Relaxed structures from a DFT study of the reaction Zn(C2H5)2* → Zn(C2H5)* + C2H5* on Ir(111) precovered with 3.1 acac per nm²

They can include metastable forms and reference structures, such as a clean host or a free molecule. Learned potentials proposed many of the starting structures, and made any amorphous part.

A slab (C25H35Ir150O10), relaxed in rev-vdW-DF2 with the first 100 atoms held:
220
Lattice="13.643 0 0 -6.8215 11.8152 0 0 0 30" pbc="T T F"
Ir 1.364 0.788 6
Ir 4.093 0.788 6
Ir 6.821 0.788 6
Ir 9.55 0.788 6
Ir 12.279 0.788 6
Ir 0 3.151 6
Ir 2.729 3.151 6
Ir 5.457 3.151 6
Ir 8.186 3.151 6
Ir 10.914 3.151 6
Ir -1.364 5.514 6
Ir 1.364 5.514 6
Ir 4.093 5.514 6
Ir 6.822 5.514 6
Ir 9.55 5.514 6
Ir -2.729 7.877 6
Ir 0 7.877 6
Ir 2.729 7.877 6
Ir 5.457 7.877 6
Ir 8.186 7.877 6
Ir -4.093 10.24 6
Ir -1.364 10.24 6
Ir 1.364 10.24 6
Ir 4.093 10.24 6
Ir 6.822 10.24 6
Ir 0 0 8.228
Ir 2.729 0 8.228
Ir 5.457 0 8.228
Ir 8.186 0 8.228
Ir 10.914 0 8.228
Ir -1.364 2.363 8.228
Ir 1.364 2.363 8.228
Ir 4.093 2.363 8.228
Ir 6.822 2.363 8.228
Ir 9.55 2.363 8.228
Ir -2.729 4.726 8.228
Ir 0 4.726 8.228
Ir 2.729 4.726 8.228
Ir 5.457 4.726 8.228
Ir 8.186 4.726 8.228
Ir -4.093 7.089 8.228
Ir -1.364 7.089 8.228
Ir 1.364 7.089 8.228
Ir 4.093 7.089 8.228
Ir 6.821 7.089 8.228
Ir -5.457 9.452 8.228
Ir -2.729 9.452 8.228
Ir 0 9.452 8.228
Ir 2.729 9.452 8.228
Ir 5.457 9.452 8.228
Ir 0 1.575 10.456
Ir 2.729 1.575 10.456
Ir 5.457 1.575 10.456
Ir 8.186 1.575 10.456
Ir 10.914 1.575 10.456
Ir -1.364 3.938 10.456
Ir 1.364 3.938 10.456
Ir 4.093 3.938 10.456
Ir 6.822 3.938 10.456
Ir 9.55 3.938 10.456
Ir -2.729 6.301 10.456
Ir 0 6.301 10.456
Ir 2.729 6.301 10.456
Ir 5.457 6.301 10.456
Ir 8.186 6.301 10.456
Ir -4.093 8.665 10.456
Ir -1.364 8.665 10.456
Ir 1.364 8.665 10.456
Ir 4.093 8.665 10.456
Ir 6.821 8.665 10.456
Ir -5.457 11.027 10.456
Ir -2.729 11.027 10.456
Ir 0 11.027 10.456
Ir 2.729 11.027 10.456
Ir 5.457 11.027 10.456
Ir 1.364 0.788 12.684
Ir 4.093 0.788 12.684
Ir 6.821 0.788 12.684
Ir 9.55 0.788 12.684
Ir 12.279 0.788 12.684
Ir 0 3.151 12.684
Ir 2.729 3.151 12.684
Ir 5.457 3.151 12.684
Ir 8.186 3.151 12.684
Ir 10.914 3.151 12.684
Ir -1.364 5.514 12.684
Ir 1.364 5.514 12.684
Ir 4.093 5.514 12.684
Ir 6.822 5.514 12.684
Ir 9.55 5.514 12.684
Ir -2.729 7.877 12.684
Ir 0 7.877 12.684
Ir 2.729 7.877 12.684
Ir 5.457 7.877 12.684
Ir 8.186 7.877 12.684
Ir -4.093 10.24 12.684
Ir -1.364 10.24 12.684
Ir 1.364 10.24 12.684
Ir 4.093 10.24 12.684
Ir 6.822 10.24 12.684
Ir -0.003 0.02 14.912
Ir 10.929 0.017 14.908
Ir -1.354 2.391 14.946
Ir 4.078 2.353 14.937
Ir 6.807 2.36 14.914
Ir 9.564 2.361 14.901
Ir -2.721 4.73 14.895
Ir 0.012 4.727 14.947
Ir 2.74 4.727 14.943
Ir 5.458 4.722 14.93
Ir 8.176 4.725 14.882
Ir -1.372 7.09 14.894
Ir 1.366 7.082 14.907
Ir 4.104 7.082 14.914
Ir 6.827 7.079 14.89
Ir 9.54 7.093 14.898
Ir -0.026 9.439 14.886
Ir -2.729 9.451 14.907
Ir 2.735 9.452 14.87
Ir 5.477 9.459 14.905
Ir 8.173 9.459 14.929
Ir -1.379 11.806 14.907
Ir 1.362 11.808 14.883
Ir 1.367 2.372 14.964
Ir -4.106 11.801 14.957
Ir 8.186 1.539 17.042
Ir 9.537 3.924 17.026
Ir -4.081 8.662 17.048
Ir 1.381 8.716 17.04
Ir 4.068 8.703 17.044
Ir 2.709 1.553 17.123
Ir 5.478 1.561 17.089
Ir 10.862 1.578 17.128
Ir 6.832 3.916 17.095
Ir -1.382 3.978 17.142
Ir 4.099 3.952 17.118
Ir -2.759 6.311 17.086
Ir 0.04 6.34 17.051
Ir 8.208 6.265 17.13
Ir 2.755 6.352 17.107
Ir 6.801 8.65 17.085
Ir -5.488 10.982 17.115
Ir 0.03 10.998 17.065
Ir 2.723 11.023 17.068
Ir -0.041 1.604 17.153
Ir 1.393 3.961 17.227
Ir 5.486 6.333 17.172
Ir -2.698 10.998 17.178
Ir 5.453 11.026 17.174
Ir -1.366 8.63 17.258
O -0.074 6.769 19.02
O 6.535 8.225 19.038
C -2.453 6.577 19.127
C 6.268 6.88 19.122
C -1.219 7.535 19.15
O -6.035 10.895 19.071
C 6.314 11.366 19.131
C -0.418 1.128 19.182
O 2.624 1.3 19.248
O 5.659 1.39 19.175
O 10.904 1.699 19.249
O 4.075 3.752 19.189
O 7.006 3.88 19.173
C 7.675 6.172 19.183
O 2.554 6.439 19.178
O -1.58 4.327 19.317
C -2.628 11.289 19.302
C 1.701 4.182 19.356
H -3.298 7.081 19.622
C 5.366 0.298 19.732
C 3.05 0.267 19.828
H 0.472 1.391 19.773
C 12.018 1.626 19.83
C 7.558 4.845 19.77
C -2.102 5.337 19.846
C 1.916 5.596 19.849
H 8.322 6.822 19.795
H -2.608 10.331 19.825
H 0.883 3.726 19.938
C 3.023 3.662 19.866
H 5.471 9.622 20.064
H 4.449 7.203 20.232
C 5.523 10.699 20.248
C 5.372 6.616 20.322
H -0.311 9.135 20.272
H 4.503 11.104 20.313
H 5.116 5.55 20.398
C -1.102 8.385 20.403
H -2.052 8.876 20.648
H 0.312 11.318 20.596
C -0.635 11.768 20.943
H 8.838 3.833 21.134
H -4.648 10.654 21.132
C 7.994 4.541 21.177
H 5.902 6.93 21.243
H 6.041 10.852 21.216
C -4.316 11.702 21.175
C 12.057 1.923 21.302
H 3.983 2.455 21.343
C 3.206 3.229 21.297
C -2.257 5.331 21.348
C 1.619 5.991 21.27
H 1.196 7.002 21.27
H -0.836 7.747 21.264
H 1.652 0.517 21.453
H 6.451 0.881 21.472
H -0.902 2.765 21.483
H -1.132 11.062 21.619
H 11.054 2.165 21.677
H 2.271 2.862 21.738
H 7.174 4.031 21.704
H 11.023 4.364 21.712
H 8.293 5.44 21.729
H -2.925 6.133 21.684
H 12.451 1.054 21.848
H 0.938 5.287 21.763
H -1.265 5.506 21.796
H 2.561 6.03 21.843
H 3.562 4.083 21.897
H -3.53 11.781 21.946
